Simulation summary

When polar orthorhombic (Pca21) ZrO2 with Mn on 3.12% of the cation sites and compensating vacancies on 1.56% of the O sites (stress-free, one quasi-random Zr31MnO63 cell, single domain, axis 1 the long one and 3 along the polarization as counted from fluorite) is calculated with HSE06 hybrid DFT (remark: not checked against measurements), the d33 is -1.2 pm/V, the d31 is -4.0 pm/V, the d32 is -2.8 pm/V, the d15 is -3.9 pm/V, the d24 is 7.4 pm/V and the clamped-film piezoelectric coefficient d33,f along c is -3.12 pm/V. When Sr-Sn co-doped wurtzite GaN with 4.17% Sr and 4.17% Sn on the cation sites (zero stress, one Ga44Sr2Sn2N48 special quasirandom structure (SQS), single-domain) is calculated with HSE06 hybrid DFT (remark: the same calculation in r2SCAN+rVV10 missed its lab check), the d33 is 3.2 pm/V, the d31 is -1.6 pm/V, the d15 is -3.5 pm/V and the clamped-film piezoelectric coefficient d33,f along c is 2.30 pm/V. When polar orthorhombic (Pca21) ZrO2 with Lu on 3.12% of the cation sites and Ta on 3.12% of the cation sites (stress-free, one quasi-random Zr30LuTaO64 cell, single domain, axis 1 the long one and 3 along the polarization as counted from fluorite) is calculated with r2SCAN meta-GGA (remark: not checked against measurements), the d33 is -1.9 pm/V, the d31 is -4.3 pm/V, the d32 is -2.8 pm/V, the d15 is -3.8 pm/V, the d24 is 8.7 pm/V and the clamped-film piezoelectric coefficient d33,f along c is -3.95 pm/V. We ran HSE06 hybrid DFT on polar orthorhombic (Pca21) ZrO2 with La on 3.12% of the cation sites and F on 1.56% of the anion sites (stress-free, one quasi-random Zr31LaO63F cell, single domain, axis 1 the long one and 3 along the polarization as counted from fluorite) (remark: not checked against measurements) and found that its d33 is -1.8 pm/V, its d31 is -4.9 pm/V, its d32 is -2.3 pm/V, its d15 is -4.5 pm/V, its d24 is 7.4 pm/V and its clamped-film piezoelectric coefficient d33,f along c is -3.79 pm/V. We ran DFT-LDA on wurtzite Al0.83Sc0.17N containing 2.08 at.% indium relative to total cations (zero stress, one Al39Sc8InN48 special quasirandom structure (SQS), single-domain) (remark: the same calculation in r2SCAN+rVV10 missed its lab check) and found that its d33 is 12.0 pm/V, its d31 is -4.7 pm/V, its d15 is -3.3 pm/V and its clamped-film piezoelectric coefficient d33,f along c is 7.53 pm/V. When wurtzite-type AlN containing Zr at 6.25% of cation sites and charge-balancing cation vacancies at 2.08% of cation sites (zero stress, one Al44Zr3N48 special quasirandom structure (SQS), single-domain) is calculated with DFT-LDA (remark: the same calculation in r2SCAN+rVV10 missed its lab check), the d33 is 10.2 pm/V, the d31 is -3.7 pm/V, the d15 is -3.0 pm/V and the clamped-film piezoelectric coefficient d33,f along c is 7.36 pm/V. We ran r2SCAN+rVV10 on wurtzite AlN with Sc on 27.1% of the cation sites (stress-free, one quasi-random Al35Sc13N48 cell, single domain) and found that its d33 is 15.6 pm/V, its d31 is -5.8 pm/V, its d15 is -2.5 pm/V and its clamped-film piezoelectric coefficient d33,f along c is 9.29 pm/V. When Zn-Zr co-doped wurtzite AlN with 8.33% Zn and 8.33% Zr on the cation sites (zero stress, one Al40Zn4Zr4N48 special quasirandom structure (SQS), single-domain) is calculated with HSE06 hybrid DFT (remark: the same calculation in r2SCAN+rVV10 missed its lab check), the d33 is 7.9 pm/V, the d31 is -3.1 pm/V, the d15 is -3.1 pm/V and the clamped-film piezoelectric coefficient d33,f along c is 5.58 pm/V. When wurtzite AlN with Li on 4.17% of the cation sites and Si on 8.33% of the cation sites (stress-free, one quasi-random Al42Si4Li2N48 cell, single domain) is calculated with GGA-PBEsol (remark: the same calculation in r2SCAN+rVV10 missed its lab check), the d33 is 6.1 pm/V, the d31 is -2.5 pm/V, the d15 is -3.0 pm/V and the clamped-film piezoelectric coefficient d33,f along c is 4.56 pm/V. When wurtzite GaN containing 25 at.% lutetium relative to total cations (zero stress, one Ga36Lu12N48 special quasirandom structure (SQS), single-domain) is calculated with r2SCAN meta-GGA (remark: the same calculation in r2SCAN+rVV10 missed its lab check), the d33 is 9.0 pm/V, the d31 is -3.8 pm/V, the d15 is -3.5 pm/V and the clamped-film piezoelectric coefficient d33,f along c is 5.60 pm/V. When wurtzite AlN with Mg on 33.3% of the cation sites and V on 16.7% of the cation sites (stress-free, one quasi-random Al24Mg16V8N48 cell, single domain) is calculated with r2SCAN+rVV10 (remark: this method missed its lab check; functionals disagree widely), the d33 is 17.3 pm/V and the clamped-film piezoelectric coefficient d33,f along c is 10.81 pm/V. When ZrO2:(Sc,F) in the polar Pca2₁ phase, 3.12% cation-site Sc and 1.56% anion-site F (fully relaxed (zero stress), one Zr31ScO63F SQS realization, single ferroelectric domain, Voigt axes 1 ∥ long lattice vector and 3 ∥ P counted from fluorite) is calculated with r2SCAN+rVV10 (remark: not checked against measurements), the d33 is -2.5 pm/V, the d31 is -2.4 pm/V, the d32 is -3.1 pm/V, the d15 is -3.0 pm/V, the d24 is 8.0 pm/V and the clamped-film piezoelectric coefficient d33,f along c is -4.22 pm/V. We ran DFT-LDA on Ce-alloyed polar Pca2₁ HfO2 with Ce on 18.8% of cation sites (fully relaxed (zero stress), one Hf26Ce6O64 SQS realization, single ferroelectric domain, Voigt axes 1 ∥ long lattice vector and 3 ∥ P counted from fluorite) (remark: not checked against measurements) and found that its d33 is -2.9 pm/V, its d31 is -0.1 pm/V, its d32 is -1.6 pm/V, its d15 is 0.0 pm/V, its d24 is 8.8 pm/V and its clamped-film piezoelectric coefficient d33,f along c is -3.56 pm/V. When La- and Nb-codoped o-ZrO2 (Pca2₁), La at 3.12% and Nb at 3.12% of the cation sublattice (fully relaxed (zero stress), one Zr30LaNbO64 SQS realization, single ferroelectric domain, Voigt axes 1 ∥ long lattice vector and 3 ∥ P counted from fluorite) is calculated with HSE06 hybrid DFT (remark: not checked against measurements), the d33 is -1.9 pm/V, the d31 is -6.4 pm/V, the d32 is -2.2 pm/V, the d15 is -4.8 pm/V, the d24 is 8.0 pm/V and the clamped-film piezoelectric coefficient d33,f along c is -4.10 pm/V. When wurtzite AlN containing 16.7 at.% ytterbium relative to total cations (zero stress, one Al40Yb8N48 special quasirandom structure (SQS), single-domain) is calculated with r2SCAN meta-GGA (remark: the same calculation in r2SCAN+rVV10 missed its lab check), the d33 is 9.4 pm/V, the d31 is -3.9 pm/V, the d15 is -3.1 pm/V and the clamped-film piezoelectric coefficient d33,f along c is 6.23 pm/V. We ran r2SCAN meta-GGA on Zn-Ge co-doped wurtzite GaN with 4.17% Zn and 4.17% Ge on the cation sites (zero stress, one Ga44Zn2Ge2N48 special quasirandom structure (SQS), single-domain) (remark: the same calculation in r2SCAN+rVV10 missed its lab check) and found that its d33 is 2.4 pm/V, its d31 is -1.3 pm/V, its d15 is -2.9 pm/V and its clamped-film piezoelectric coefficient d33,f along c is 1.82 pm/V. We ran GGA-PBEsol on Gd,Sc-codoped polar orthorhombic (Pca2_1) Hf0.5Zr0.5O2 with Gd on 3.12% and Sc on 3.12% of the cation sites and compensating vacancies on 1.56% of the O sites (fully relaxed (zero stress), one Hf15Zr15GdScO63 SQS realization, single ferroelectric domain, Voigt axes 1 ∥ long lattice vector and 3 ∥ P counted from fluorite) (remark: not checked against measurements) and found that its d33 is -2.2 pm/V, its d31 is -1.4 pm/V, its d32 is -3.0 pm/V, its d15 is -2.0 pm/V, its d24 is 8.5 pm/V and its clamped-film piezoelectric coefficient d33,f along c is -3.64 pm/V. We ran HSE06 hybrid DFT on wurtzite AlN containing 16.7 at.% gallium relative to total cations (zero stress, one Al40Ga8N48 special quasirandom structure (SQS), single-domain) (remark: the same calculation in r2SCAN+rVV10 missed its lab check) and found that its d33 is 4.5 pm/V, its d31 is -1.9 pm/V, its d15 is -2.8 pm/V and its clamped-film piezoelectric coefficient d33,f along c is 3.47 pm/V. We ran GGA-PBEsol on polar orthorhombic (Pca21) HfO2 with Mg on 3.12% of the cation sites and compensating vacancies on 1.56% of the O sites (fully relaxed (zero stress), one Hf31MgO63 SQS realization, single ferroelectric domain, Voigt axes 1 ∥ long lattice vector and 3 ∥ P counted from fluorite) (remark: not checked against measurements) and found that its d33 is -1.7 pm/V, its d31 is -2.5 pm/V, its d32 is -2.1 pm/V, its d15 is -2.7 pm/V, its d24 is 7.6 pm/V and its clamped-film piezoelectric coefficient d33,f along c is -3.13 pm/V. When wurtzite-type Al0.75Sc0.25N substituted with beryllium on 18.8% of the cation sites and compensating nitrogen vacancies on 6.25% of the nitrogen sites (zero stress, one Al27Sc12Be9N45 special quasirandom structure (SQS), single-domain) is calculated with DFT-LDA (remark: the same calculation in r2SCAN+rVV10 missed its lab check), the d33 is 38.1 pm/V, the d31 is -13.5 pm/V, the d15 is -1.1 pm/V and the clamped-film piezoelectric coefficient d33,f along c is 17.39 pm/V. We ran DFT-LDA on wurtzite Al0.75Sc0.25N with Zr on 12.5% of the cation sites and compensating vacancies on 4.17% of the cation sites (stress-free, one quasi-random Al28Sc12Zr6N48 cell, single domain) (remark: the same calculation in r2SCAN+rVV10 missed its lab check) and found that its d33 is 37.6 pm/V, its d31 is -12.8 pm/V, its d15 is -1.7 pm/V and its clamped-film piezoelectric coefficient d33,f along c is 18.79 pm/V. We ran r2SCAN meta-GGA on GaN in the wurtzite structure (stress-free, single domain) (remark: not checked against measurements) and found that its d33 is 2.4 pm/V, its d31 is -1.3 pm/V, its d15 is -2.9 pm/V and its clamped-film piezoelectric coefficient d33,f along c is 1.82 pm/V. We ran GGA-PBEsol on wurtzite Al0.83Sc0.17N containing 4.17 at.% lanthanum relative to total cations (zero stress, one Al38Sc8La2N48 special quasirandom structure (SQS), single-domain) (remark: the same calculation in r2SCAN+rVV10 missed its lab check) and found that its d33 is 12.0 pm/V, its d31 is -4.8 pm/V, its d15 is -4.6 pm/V and its clamped-film piezoelectric coefficient d33,f along c is 7.48 pm/V. When wurtzite Al0.75Sc0.25N with Ca on 4.17% of the cation sites and O on 4.17% of the anion sites (stress-free, one quasi-random Al34Sc12Ca2N46O2 cell, single domain) is calculated with GGA-PBEsol (remark: the same calculation in r2SCAN+rVV10 missed its lab check), the d33 is 20.1 pm/V, the d31 is -7.4 pm/V, the d15 is -3.2 pm/V and the clamped-film piezoelectric coefficient d33,f along c is 11.30 pm/V. We ran HSE06 hybrid DFT on wurtzite Ga0.75Sc0.25N containing 8.33 at.% lutetium relative to total cations (zero stress, one Ga32Sc12Lu4N48 special quasirandom structure (SQS), single-domain) (remark: the same calculation in r2SCAN+rVV10 missed its lab check) and found that its d33 is 13.2 pm/V, its d31 is -5.0 pm/V, its d15 is -3.1 pm/V and its clamped-film piezoelectric coefficient d33,f along c is 7.94 pm/V. We ran GGA-PBEsol on Sc-doped, O-deficient Pca2_1 Hf0.5Zr0.5O2 with Sc on 6.25% of cation sites and O vacancies on 1.56% (charge-compensating) plus 1.56% (uncompensated) of the O sites (fully relaxed (zero stress), one Hf15Zr15Sc2O62 SQS realization, single ferroelectric domain, Voigt axes 1 ∥ long lattice vector and 3 ∥ P counted from fluorite) (remark: not checked against measurements) and found that its d33 is -2.6 pm/V, its d31 is -1.9 pm/V, its d32 is -2.4 pm/V, its d15 is -2.6 pm/V, its d24 is 8.1 pm/V and its clamped-film piezoelectric coefficient d33,f along c is -3.99 pm/V. We ran r2SCAN meta-GGA on wurtzite Al0.67Sc0.33N with Hf on 6.25% of the cation sites and compensating vacancies on 2.08% of the cation sites (stress-free, one quasi-random Al28Sc16Hf3N48 cell, single domain) (remark: the same calculation in r2SCAN+rVV10 missed its lab check) and found that its d33 is 25.0 pm/V, its d31 is -8.8 pm/V, its d15 is -1.9 pm/V and its clamped-film piezoelectric coefficient d33,f along c is 13.34 pm/V. When polar orthorhombic (Pca21) ZrO2 with Er on 18.8% of the cation sites and compensating vacancies on 4.69% of the O sites (stress-free, one quasi-random Zr26Er6O61 cell, single domain, axis 1 the long one and 3 along the polarization as counted from fluorite) is calculated with HSE06 hybrid DFT (remark: not checked against measurements; the polar phase is strongly distorted; a more distorted form of the stress-free polar phase is lower), the d33 is 0.3 pm/V, the d31 is 2.5 pm/V, the d32 is -1.4 pm/V, the d15 is 4.5 pm/V, the d24 is 12.3 pm/V and the clamped-film piezoelectric coefficient d33,f along c is 0.39 pm/V. When wurtzite AlN with Sc on 45.8% of the cation sites (stress-free, one quasi-random Al26Sc22N48 cell, single domain) is calculated with HSE06 hybrid DFT (remark: uncertain, as one strain is very soft; functionals disagree widely), the d33 is 70.1 pm/V. When wurtzite AlN with Be on 12.5% of the cation sites and Hf on 12.5% of the cation sites (stress-free, one quasi-random Al36Be6Hf6N48 cell, single domain) is calculated with r2SCAN+rVV10 (remark: this method missed its lab check), the d33 is 12.4 pm/V, the d31 is -4.8 pm/V, the d15 is -1.8 pm/V and the clamped-film piezoelectric coefficient d33,f along c is 8.13 pm/V. We ran GGA-PBEsol on Al,Y-codoped polar orthorhombic (Pca2_1) ZrO2 with Al on 6.25% and Y on 6.25% of the cation sites and compensating vacancies on 3.12% of the O sites (fully relaxed (zero stress), one Zr28Al2Y2O62 SQS realization, single ferroelectric domain, Voigt axes 1 ∥ long lattice vector and 3 ∥ P counted from fluorite) (remark: not checked against measurements; a more distorted form of the stress-free polar phase is lower) and found that its d33 is -4.3 pm/V, its d31 is -3.3 pm/V, its d32 is -1.9 pm/V, its d15 is -4.2 pm/V, its d24 is 11.3 pm/V and its clamped-film piezoelectric coefficient d33,f along c is -5.87 pm/V. When polar orthorhombic (Pca21) Hf0.5Zr0.5O2 with Ca on 6.25% of the cation sites and Nb on 12.5% of the cation sites (stress-free, one quasi-random Hf13Zr13Nb4Ca2O64 cell, single domain, axis 1 the long one and 3 along the polarization as counted from fluorite) is calculated with HSE06 hybrid DFT (remark: not checked against measurements), the d33 is -2.4 pm/V, the d31 is -7.0 pm/V, the d32 is -2.0 pm/V, the d15 is -4.0 pm/V, the d24 is 10.8 pm/V and the clamped-film piezoelectric coefficient d33,f along c is -4.69 pm/V.